Simulation summary

| crystal | space group | functional | result |
|---|---|---|---|
| Sc2C | P-3m1 | DFT-PBEsol | DOS near E_F (about ±0.2 eV) 0.910 states/eV per atom; mean carrier speed at the Fermi energy 2.123 10⁵ m/s |
| BiLa₆O₁₂ | R3̄, #148 | DFT-HSE06 | theoretical energy gap 0.00 eV |